r2SCAN molecular dynamics run on hydroxylated monoclinic HfO2(001), with 7.6 bridging OH per nm², then modified (OH replaced by Cl: 5.7 per nm²), recoil ejection of HfCl from the surface, kick along the outward normal to the group HfCl as a whole with ligands that it shared with its neighbours, which has 4 Hf-O, 1 Hf-Cl and 1 Cl-Hf bonds to the surface and whose Hf lies 2.52 Å below the highest atom, 1.06 nm² cell at 0 K, one trajectory after a recoil of 13.77 eV, the departing fragment being the kicked atoms with any ligands that hung on them, less any that have broken away (remark: may be off, as the trajectory didn't conserve energy well) finished: m_sph of the departing fragment at t = 14.8 fs = 0.00 μB, m_sph of the departing fragment at t = 31.3 fs = 0.00 μB, m_sph of the departing fragment at t = 50.8 fs = 0.00 μB, m_sph of the departing fragment at t = 74.8 fs = 0.00 μB, m_sph of the departing fragment at t = 106.3 fs = 0.00 μB, m_sph of the departing fragment at t = 152.8 fs = 0.00 μB